Calculated properties

GGA-PBEsol run on CdIn4P4Se (space group R3m) finished: lowest optical phonon at the zone centre (negative if imaginary) = 31.70 cm⁻¹
PET-OMat-S (machine-learned potential) run on Cd3SnSe4 (space group I-42m) finished: lowest optical phonon at the zone centre (negative if imaginary) = 34.40 cm⁻¹
PET-OMat-S (machine-learned potential) run on Fe4Ni3 (space group R3m) finished: lowest optical phonon at the zone centre (negative if imaginary) = 41.98 cm⁻¹
PET-OMat-S (machine-learned potential) run on Ti2TaMn3 (space group P4/mmm) finished: lowest optical phonon at the zone centre (negative if imaginary) = 85.01 cm⁻¹
SevenNet-l3i5 (machine-learned potential) run on Pb2SnSTe2 (space group P-3m1) finished: lowest optical phonon at the zone centre (negative if imaginary) = 24.94 cm⁻¹
SevenNet-l3i5 (machine-learned potential) run on BaNi2Si (space group P6_3/mmc) finished: lowest optical phonon at the zone centre (negative if imaginary) = 38.49 cm⁻¹
EAM (force field) run on Pt2AuCu (space group R-3m) finished: lowest optical phonon at the zone centre (negative if imaginary) = 43.88 cm⁻¹
GGA-PBEsol run on VPt8 (space group I4/mmm) finished: lowest optical phonon at the zone centre (negative if imaginary) = 92.75 cm⁻¹
GGA-PBEsol run on ZrNiB4 (space group Cmmm) finished: lowest optical phonon at the zone centre (negative if imaginary) = 158.6 cm⁻¹
GGA-PBEsol run on Fe3Ir (space group Pmmn) (remark: doubtful) finished: lowest optical phonon at the zone centre (negative if imaginary) = 133.2 cm⁻¹
PET-OMat-S (machine-learned potential) run on Ba2MgAu (space group R3m) finished: lowest optical phonon at the zone centre (negative if imaginary) = 44.96 cm⁻¹
MACE-MPA-0 (machine-learned potential) run on PtNiGa (space group C2/m) finished: lowest optical phonon at the zone centre (negative if imaginary) = 73.56 cm⁻¹
rVV10 run on AuAsTe (space group Pca2_1) finished: lowest optical phonon at the zone centre (negative if imaginary) = 22.52 cm⁻¹
MACE-MPA-0 (machine-learned potential) run on YPt2Cu2 (space group I4/mmm) finished: lowest optical phonon at the zone centre (negative if imaginary) = 70.84 cm⁻¹
EAM (force field) run on Pd4AuCu (space group P4/mmm) finished: lowest optical phonon at the zone centre (negative if imaginary) = 59.64 cm⁻¹
GGA-PBEsol run on Ti4MoC4 (space group I4/m) finished: lowest optical phonon at the zone centre (negative if imaginary) = 184.3 cm⁻¹
PET-OMAD-S (machine-learned potential) run on TiV5W6 (space group Immm) finished: lowest optical phonon at the zone centre (negative if imaginary) = 111.0 cm⁻¹
PET-MAD-S 1.6 (machine-learned potential) run on Y2Sb (space group P4/nmm) finished: lowest optical phonon at the zone centre (negative if imaginary) = 74.45 cm⁻¹
SevenNet-l3i5 (machine-learned potential) run on Rh2CoAl (space group Fm-3m) finished: lowest optical phonon at the zone centre (negative if imaginary) = 155.3 cm⁻¹
GGA-PBEsol run on La4CoTe2 (space group I4/mmm) finished: lowest optical phonon at the zone centre (negative if imaginary) = 46.81 cm⁻¹
GGA-PBEsol run on La4ZnAl2 (space group R-3m) finished: lowest optical phonon at the zone centre (negative if imaginary) = 54.53 cm⁻¹
GGA-PBEsol run on Sc2TiO5 (space group Cmcm) finished: lowest optical phonon at the zone centre (negative if imaginary) = 101.2 cm⁻¹
GGA-PBEsol run on CoPTe (space group Pca21) finished: lowest optical phonon at the zone centre (negative if imaginary) = 118.2 cm⁻¹
rVV10 run on SnSbTe3 (space group P2_1/m) finished: lowest optical phonon at the zone centre (negative if imaginary) = 33.33 cm⁻¹
PET-MAD-S 1.6 (machine-learned potential) run on V5Ir (space group Cmmm) finished: lowest optical phonon at the zone centre (negative if imaginary) = 135.0 cm⁻¹
GGA-PBEsol run on ZrTi6Ge4 (space group R-3m) finished: lowest optical phonon at the zone centre (negative if imaginary) = 87.60 cm⁻¹
rVV10 run on ZrVTe4 (space group P2/m) finished: lowest optical phonon at the zone centre (negative if imaginary) = 71.62 cm⁻¹
GGA-PBEsol run on CdHg2Zn2Te5 (space group C2) finished: lowest optical phonon at the zone centre (negative if imaginary) = 30.17 cm⁻¹
SevenNet-l3i5 (machine-learned potential) run on Mo2Ru4CuAl (space group R-3m) finished: lowest optical phonon at the zone centre (negative if imaginary) = 92.34 cm⁻¹
GGA-PBEsol run on MgPt5Al2 (space group I4/mmm) finished: lowest optical phonon at the zone centre (negative if imaginary) = 76.15 cm⁻¹
EAM (force field) run on Ag5Cu3 (space group R3m) finished: lowest optical phonon at the zone centre (negative if imaginary) = 31.78 cm⁻¹
PET-MAD-S 1.6 (machine-learned potential) run on Mo3InS3 (space group P6_3/m) finished: lowest optical phonon at the zone centre (negative if imaginary) = 13.56 cm⁻¹